monoclinic HfO2 (space group P21/c), As on O's site, on the O site with 4 Hf neighbours at a mean 2.20 Å, net spin 0 μB at charge +5 and 1 μB at charge +4, in a metastable form at charge +5 by r²SCAN (remark: it has rearranged away from the named sites; one charge is never the lowest (negative U); an unsure charge correction; such energies were too low in their lab check) -> vertical transition energy for radiative electron capture, initial charge state +5 1.32 eV
wurtzite GaN (space group P63mc), missing N atom, net spin 1 μB at charge +2 and 0 μB at charge +1 by DD-r²SCAN (remark: one charge is never the lowest (negative U); such values missed their lab check) -> vertical transition energy for radiative electron capture, initial charge state +2 2.07 eV, vertical optical ionization energy, hole to the valence band, initial charge state +2 1.62 eV
beta-Si3N4 (space group P63/m), Pt replacing Si, net spin 1 μB at charge +1 and 0 μB at charge 0 by DD-r²SCAN (remark: a lower electronic state was found; such values missed their lab check) -> vertical transition energy for radiative electron capture, initial charge state +1 4.95 eV, vertical defect-to-conduction-band transition energy, initial charge 0 6.23 eV, vertical photoluminescence energy for hole capture at charge 0 0.72 eV, vertical optical ionization energy, hole to the valence band, initial charge state +1 2.00 eV
4H-SiC, interstitial C, net spin 1 μB at charge +1 and 2 μB at charge 0 by r²SCAN (remark: the spin is unsure; such energies were too low in their lab check) -> vertical transition energy for radiative electron capture, initial charge state +1 1.01 eV, vertical defect-to-conduction-band transition energy, initial charge 0 1.86 eV, vertical photoluminescence energy for hole capture at charge 0 0.75 eV, vertical optical ionization energy, hole to the valence band, initial charge state +1 1.59 eV
diamond cubic Si (space group Fd-3m), Au on Si's site next to Te on Si's site, net spin 1 μB at charge 0 and 0 μB at charge -1 by HISS (remark: such values missed their lab check) -> vertical transition energy for radiative electron capture, initial charge state 0 0.15 eV, vertical defect-to-conduction-band transition energy, initial charge -1 0.47 eV, vertical photoluminescence energy for hole capture at charge -1 0.95 eV, vertical optical ionization energy, hole to the valence band, initial charge state 0 1.27 eV
low quartz (SiO2), Se replacing O, net spin 1 μB at charge +1 and 0 μB at charge 0 by DD-r²SCAN (remark: such values missed their lab check) -> vertical transition energy for radiative electron capture, initial charge state +1 5.74 eV, vertical defect-to-conduction-band transition energy, initial charge 0 7.90 eV, vertical photoluminescence energy for hole capture at charge 0 2.68 eV, vertical optical ionization energy, hole to the valence band, initial charge state +1 4.84 eV